Simulation summary

orthorhombic NaLi₂Zr₃Rh₃Sn₃ (space group Imm2), at 6 GPa by PET-MAD-S 1.6+D3(BJ) (machine-learned potential) (remark: without LO-TO splitting) → maximum zone-center phonon frequency (no LO-TO splitting) 395 cm⁻¹
tetragonal TaIr₂Cu (space group I4/mmm) by DFT (PBEsol) (remark: without LO-TO splitting) → maximum zone-center phonon frequency (no LO-TO splitting) 205 cm⁻¹